First-principles data

Compound & Symmetry & Method & Density of electronic states g(E) within roughly 0.4 eV on either side of the Fermi level [states/eV per atom] \\
\hline
Mo6BiSe8 & R-3 & GFN1-xTB (tight binding) & 0.626 \\